Computed values

[r2SCAN ΔSCF] zinc-blende ZnSe (space group F-43m), Pb on Zn's site, charge 0, atom: Zn with 4 Se at 2.43 to 2.46 Å, 4.1 Å from the defect (remark: such values missed their lab check, which had only other elements): core-level Zn 2p binding-energy shift (relative to the perfect crystal) = -0.01 eV, initial-state part of the Zn 2p shift (relative to the perfect crystal) = 0.01 eV, final-state (screening) part of the Zn 2p shift (relative to the perfect crystal) = -0.02 eV
[LAK ΔSCF on r2SCAN geometries] amorphous InGaZnO_x (In/Ga/Zn molar ratio 1/2/1), Zn atom (neighbours O at 1.93, 2.05 and 2.31 Å; H at 1.60 Å; nearest metal Ga at 2.83 Å; 1.6 Å from the defect) at interstitial H (charge -1; as H on metal; nearest metals Zn at 1.6 Å, Zn at 1.8 Å, Zn at 2.9 Å, In at 3.3 Å and Ga at 3.5 Å) (remark: not checked against measurements; a learned potential made the glass; usually not the lowest form at this charge; includes a lasting rearrangement of the glass; without the cell's charged background, about 0.2 eV higher per unit of positive charge): core-level Zn 2p binding-energy shift (relative to its element's mean in the defect-free film) = 0.48 eV
[HSE06 ΔSCF on r2SCAN geometries] amorphous InGaZnO4 generated with a cooling rate of 3 K/ps, Zn atom (with a share of the trapped electrons; neighbours O at 2.00, 2.05 and 2.08 Å; nearest metal Ga at 2.42 Å; 2.46 Å from the defect) at interstitial H (charge -1; as a hydroxyl; nearest metals Zn at 2.5 Å, In at 2.6 Å, In at 2.7 Å, In at 2.7 Å and In at 2.7 Å) (remark: not checked against measurements; a learned potential made the glass; metals trap two of the electrons, and in HSE06 such forms are almost never as stable as charge +1; includes a lasting rearrangement of the glass; without the cell's charged background, about 0.2 eV higher per unit of positive charge): core-level Zn 2p binding-energy shift (relative to its element's mean in the defect-free film) = -0.28 eV
[LAK ΔSCF on r2SCAN geometries] amorphous InGaZnO_x (In/Ga/Zn molar ratio 5/1/6), Zn atom (neighbours O at 1.91, 1.93, 1.95 and 2.05 Å; nearest metal Ga at 3.00 Å; 3.68 Å from the defect) at interstitial H (charge +1; as a hydroxyl; nearest metals Zn at 2.4 Å, Ga at 2.5 Å, In at 2.7 Å, In at 2.7 Å and In at 3.0 Å) (remark: not checked against measurements; a learned potential made the glass; includes a lasting rearrangement of the glass; without the cell's charged background, about 0.2 eV higher per unit of positive charge): core-level Zn 2p binding-energy shift (relative to its element's mean in the defect-free film) = -0.33 eV
[HSE06 ΔSCF on r2SCAN geometries] amorphous Ga-Zn mixed oxide with a molar Ga-to-Zn ratio of 1:2, Zn atom (with a share of the trapped electrons; neighbours O at 1.96, 2.03 and 2.06 Å; nearest metal Zn at 2.40 Å; 1.92 Å from the defect) at an O vacancy holding one H (charge -1; as H on metal; the missing O was bonded to 1 Ga and 3 Zn; nearest metals Zn at 1.8 Å, Zn at 1.9 Å, Zn at 1.9 Å, Ga at 2.3 Å and Zn at 3.2 Å) (remark: not checked against measurements; a learned potential made the glass; metals trap two of the electrons, and in HSE06 such forms are almost never as stable as charge +1; without the cell's charged background, about 0.2 eV higher per unit of positive charge): core-level Zn 2p binding-energy shift (relative to its element's mean in the defect-free film) = -0.27 eV
[r2SCAN ΔSCF] amorphous In-Zn mixed oxide with a molar In-to-Zn ratio of 1:5, Zn atom (neighbours O at 1.92, 1.95, 1.97 and 2.13 Å; nearest metal Zn at 2.94 Å; 2.45 Å from the defect) at interstitial H (charge +1; as a hydroxyl; nearest metals Zn at 2.4 Å, Zn at 2.4 Å, Zn at 2.5 Å, Zn at 2.8 Å and Zn at 2.8 Å) (remark: not checked against measurements; a learned potential made the glass; without the cell's charged background, about 0.2 eV higher per unit of positive charge): core-level Zn 2p binding-energy shift (relative to its element's mean in the defect-free film) = -0.13 eV
[LAK ΔSCF on r2SCAN geometries] amorphous InGaZnO_x (In/Ga/Zn molar ratio 4/1/1), Zn atom (neighbours O at 1.97, 2.09, 2.12 and 2.21 Å; H at 1.64 Å; nearest metal In at 2.79 Å; 1.64 Å from the defect) at interstitial H (charge -1; as H on metal; nearest metals Zn at 1.6 Å, In at 1.9 Å, Ga at 2.8 Å, In at 2.9 Å and Ga at 3.0 Å) (remark: not checked against measurements; a learned potential made the glass; usually not the lowest form at this charge; includes a lasting rearrangement of the glass; without the cell's charged background, about 0.2 eV higher per unit of positive charge): core-level Zn 2p binding-energy shift (relative to its element's mean in the defect-free film) = 0.24 eV
[LAK ΔSCF on r2SCAN geometries] amorphous InGaZnO_x (In/Ga/Zn molar ratio 2/1/1), Zn atom (neighbours O at 1.98, 2.01, 2.08 and 2.12 Å; H at 1.68 Å; nearest metal Zn at 2.74 Å; 1.68 Å from the defect) at an O vacancy holding one H (charge -1; as H on metal; the missing O was bonded to 1 In, 1 Ga and 1 Zn; nearest metals Ga at 1.5 Å, In at 1.9 Å, Zn at 2.4 Å, Ga at 3.4 Å and Ga at 3.6 Å) (remark: not checked against measurements; a learned potential made the glass; it may ionize in a larger cell; metals trap two of the electrons, and in HSE06 such forms are almost never as stable as charge +1; without the cell's charged background, about 0.2 eV higher per unit of positive charge): core-level Zn 2p binding-energy shift (relative to its element's mean in the defect-free film) = -0.33 eV
[HSE06 ΔSCF on r2SCAN geometries] amorphous InGaZnO_x (In/Ga/Zn molar ratio 3/2/1), Zn atom (neighbours O at 2.08, 2.08, 2.09, 2.09, 2.13 and 2.47 Å; nearest metal In at 2.99 Å), quenched structure 5, no defects (remark: not checked against measurements; a learned potential made the glass): core-level Zn 2p binding-energy shift (relative to its element's mean in the defect-free film) = -0.04 eV
[HSE06 ΔSCF on r2SCAN geometries] amorphous In-Ga-Zn oxide (In:Ga:Zn = 2:3:1), Zn atom (neighbours O at 1.85, 1.89, 2.07 and 2.13 Å; nearest metal Zn at 2.75 Å), defect-free, quenched sample 8 (remark: not checked against measurements; a learned potential made the glass): core-level Zn 2p binding-energy shift (relative to its element's mean in the defect-free film) = 0.24 eV
[r2SCAN ΔSCF] amorphous InGaZnO_x (In/Ga/Zn molar ratio 1/3/2), Zn atom (with a share of the trapped electrons; neighbours O at 1.94, 1.98 and 2.09 Å; nearest metal In at 2.59 Å; 1.91 Å from the defect) at an O vacancy (charge 0; the missing O was bonded to 2 In, 1 Ga and 1 Zn; nearest metals In at 1.8 Å, Zn at 1.9 Å, In at 2.3 Å, Zn at 3.2 Å and Ga at 3.2 Å) (remark: not checked against measurements; a learned potential made the glass; includes a lasting rearrangement of the glass): core-level Zn 2p binding-energy shift (relative to its element's mean in the defect-free film) = -0.31 eV
[HSE06 ΔSCF on r2SCAN geometries] amorphous In-Zn mixed oxide with a molar In-to-Zn ratio of 1:1, Zn atom (neighbours O at 1.87, 1.93 and 2.15 Å; H at 1.54 Å; nearest metal Zn at 2.83 Å; 1.54 Å from the defect) at an O vacancy with one H 3.6 Å away (charge -1; as H on metal; the missing O was bonded to 1 In and 3 Zn; the metals nearest to the vacant site are In at 2.0 Å, Zn at 2.1 Å, In at 2.4 Å, In at 2.6 Å and Zn at 3.1 Å) (remark: not checked against measurements; a learned potential made the glass; it may ionize in a larger cell; metals trap two of the electrons, and in HSE06 such forms are almost never as stable as charge +1; without the cell's charged background, about 0.2 eV higher per unit of positive charge): core-level Zn 2p binding-energy shift (relative to its element's mean in the defect-free film) = 0.12 eV
[LAK ΔSCF on r2SCAN geometries] amorphous In-Ga-Zn oxide (In:Ga:Zn = 2:1:2), Zn atom (neighbours O at 1.89, 1.92, 2.01 and 2.05 Å; nearest metal In at 2.87 Å), defect-free, quenched sample 6 (remark: not checked against measurements; a learned potential made the glass): core-level Zn 2p binding-energy shift (relative to its element's mean in the defect-free film) = -0.02 eV
[HSE06 ΔSCF on r2SCAN geometries] amorphous InGaZnO_x (In/Ga/Zn molar ratio 1/1/2), Zn atom (neighbours O at 1.91, 1.97, 1.98 and 2.06 Å; nearest metal Zn at 2.89 Å), quenched structure 7, no defects (remark: not checked against measurements; a learned potential made the glass): core-level Zn 2p binding-energy shift (relative to its element's mean in the defect-free film) = -0.40 eV
[PBEsol ΔSCF on HSE06 geometries] amorphous InGaZnO4 capped with amorphous HfO2, Zn atom (bonded to 4 O at 1.90 to 2.05 Å; 3.6 Å from the defect's centre; 1.2 Å into the amorphous HfO2 from the interface) at an O vacancy (charge 0; 2.4 Å into the amorphous InGaZnO4 from the interface) in a stack (remark: atoms' shifts narrowly missed their lab check; one small model of the interface; includes a wider rearrangement of the stack; atoms move off their sites; the band offset between the layers probably has the wrong sign): core-level Zn 2p binding-energy shift (relative to the mean line inside the amorphous InGaZnO4 without the defect) = -0.18 eV, initial-state part of the Zn 2p shift (relative to the mean line inside the amorphous InGaZnO4 without the defect) = -0.07 eV, final-state (screening) part of the Zn 2p shift (relative to the mean line inside the amorphous InGaZnO4 without the defect) = -0.11 eV
[r2SCAN ΔSCF] amorphous InGaZnO_x (In/Ga/Zn molar ratio 1/3/6), Zn atom (with a share of the trapped electrons; neighbours O at 1.93, 2.06 and 2.09 Å; nearest metal Ga at 2.47 Å; 1.67 Å from the defect) at an O vacancy holding one H (charge -1; as H on metal; the missing O was bonded to 1 Ga and 3 Zn; nearest metals Zn at 1.7 Å, Ga at 1.8 Å, Zn at 2.1 Å, Zn at 2.1 Å and Ga at 3.4 Å) (remark: not checked against measurements; a learned potential made the glass; it may ionize in a larger cell; metals trap two of the electrons, and in HSE06 such forms are almost never as stable as charge +1; without the cell's charged background, about 0.2 eV higher per unit of positive charge): core-level Zn 2p binding-energy shift (relative to its element's mean in the defect-free film) = -0.25 eV
[HSE06 ΔSCF on r2SCAN geometries] amorphous Ga-Zn mixed oxide with a molar Ga-to-Zn ratio of 1:5, Zn atom (neighbours O at 1.91, 1.95 and 2.02 Å; H at 1.78 Å; nearest metal Zn at 2.95 Å; 1.78 Å from the defect) at an O vacancy holding two H (charge 0; as two H on metals; the missing O was bonded to 4 Zn; nearest metals Zn at 1.6 Å, Zn at 2.1 Å, Zn at 2.1 Å, Zn at 2.7 Å and Zn at 3.5 Å) (remark: not checked against measurements; a learned potential made the glass; includes a lasting rearrangement of the glass): core-level Zn 2p binding-energy shift (relative to its element's mean in the defect-free film) = 0.30 eV
[HSE06 ΔSCF on r2SCAN geometries] amorphous In-Zn mixed oxide with a molar In-to-Zn ratio of 1:2, Zn atom (neighbours O at 1.85, 1.87 and 2.02 Å; nearest metal Zn at 2.75 Å; 2.18 Å from the defect) at an O vacancy (charge +2; the missing O was bonded to 3 Zn; nearest metals Zn at 2.1 Å, Zn at 2.2 Å, Zn at 2.8 Å, Zn at 2.8 Å and Zn at 3.2 Å) (remark: not checked against measurements; a learned potential made the glass; without the cell's charged background, about 0.2 eV higher per unit of positive charge): core-level Zn 2p binding-energy shift (relative to its element's mean in the defect-free film) = 1.41 eV
[r2SCAN ΔSCF] amorphous In-Zn mixed oxide with a molar In-to-Zn ratio of 2:1, metal atom (of those within 4 Å) whose 1s level changes most at interstitial H (charge +1) (remark: not checked against measurements; a learned potential made the glass; without the cell's charged background, about 0.2 eV higher per unit of positive charge; some sites aren't minima in HSE06; some sites include a lasting rearrangement of the glass): core-level Zn 2p binding-energy shift (relative to its element's mean in the defect-free film, mean over 14 sites where that is Zn) = 0.36 eV, core-level Zn 2p binding-energy shift (relative to its element's mean in the defect-free film, lowest of 14 sites where that is Zn) = -0.06 eV, core-level Zn 2p binding-energy shift (relative to its element's mean in the defect-free film, highest of 14 sites where that is Zn) = 0.73 eV, core-level Zn 2p binding-energy shift (relative to its element's mean in the defect-free film, mean over the 9 sites where it's bonded to 4 O) = 0.40 eV, core-level Zn 2p binding-energy shift (relative to its element's mean in the defect-free film, mean over the 4 sites where it's bonded to 5 O) = 0.15 eV
[PBEsol ΔSCF on HSE06 geometries] amorphous In3GaZn2O8 capped with amorphous HfO2, Zn atom (bonded to 3 O at 1.89 to 2.01 Å and 1 N at 1.96 Å; bonded to the added N; 1.4 Å into the amorphous In3GaZn2O8 from the interface) at an O vacancy with added NH (charge 0; 0.1 Å into the amorphous In3GaZn2O8 from the interface) in a stack (remark: atoms' shifts narrowly missed their lab check; one small model of the interface; a lower structure may be missing): core-level Zn 2p binding-energy shift (relative to the same atom without the defect) = -0.18 eV, initial-state part of the Zn 2p shift (relative to the same atom without the defect) = 0.00 eV, final-state (screening) part of the Zn 2p shift (relative to the same atom without the defect) = -0.18 eV
[HSE06 ΔSCF on r2SCAN geometries] amorphous Ga-Zn mixed oxide with a molar Ga-to-Zn ratio of 1:1, Zn atom (neighbours O at 1.93, 1.95 and 2.06 Å; H at 1.61 Å; nearest metal Zn at 2.58 Å; 1.61 Å from the defect) at an O vacancy holding two H (charge 0; as two H on metals; the missing O was bonded to 2 Ga and 1 Zn; nearest metals Ga at 1.7 Å, Ga at 2.9 Å, Ga at 3.1 Å, Zn at 3.6 Å and Ga at 3.7 Å) (remark: not checked against measurements; a learned potential made the glass; includes a lasting rearrangement of the glass): core-level Zn 2p binding-energy shift (relative to its element's mean in the defect-free film) = -0.07 eV
[LAK ΔSCF on r2SCAN geometries] amorphous In-Zn mixed oxide with a molar In-to-Zn ratio of 1:3, Zn atom (neighbours O at 1.88, 1.90 and 1.93 Å; nearest metal Zn at 2.95 Å; 2.45 Å from the defect) at an O vacancy (charge +2; the missing O was bonded to 4 Zn; nearest metals Zn at 1.9 Å, Zn at 2.1 Å, Zn at 2.4 Å, Zn at 2.9 Å and Zn at 2.9 Å) (remark: not checked against measurements; a learned potential made the glass; without the cell's charged background, about 0.2 eV higher per unit of positive charge): core-level Zn 2p binding-energy shift (relative to its element's mean in the defect-free film) = 0.62 eV
[r2SCAN ΔSCF] amorphous Ga-Zn mixed oxide with a molar Ga-to-Zn ratio of 2:1, Zn atom (neighbours O at 1.95, 1.96 and 2.10 Å; H at 1.64 Å; nearest metal Ga at 2.91 Å; 1.64 Å from the defect) at an O vacancy holding one H (charge +1; as H on metal; the missing O was bonded to 2 Ga and 1 Zn; nearest metals Ga at 1.6 Å, Zn at 1.9 Å, Ga at 2.1 Å, Zn at 3.4 Å and Zn at 3.7 Å) (remark: not checked against measurements; a learned potential made the glass; without the cell's charged background, about 0.2 eV higher per unit of positive charge): core-level Zn 2p binding-energy shift (relative to its element's mean in the defect-free film) = -0.03 eV
[r2SCAN ΔSCF] amorphous InGaZnO_x (In/Ga/Zn molar ratio 3/1/1), Zn atom (with a share of the trapped electrons; neighbours O at 1.97, 2.00 and 2.04 Å; nearest metal In at 2.56 Å; 4.96 Å from the defect) at interstitial H (charge -1; as a hydroxyl; nearest metals Zn at 2.6 Å, In at 2.9 Å, In at 2.9 Å, Ga at 3.0 Å and In at 3.1 Å) (remark: not checked against measurements; a learned potential made the glass; it may ionize in a larger cell; metals trap two of the electrons, and in HSE06 such forms are almost never as stable as charge +1; without the cell's charged background, about 0.2 eV higher per unit of positive charge): core-level Zn 2p binding-energy shift (relative to its element's mean in the defect-free film) = -0.07 eV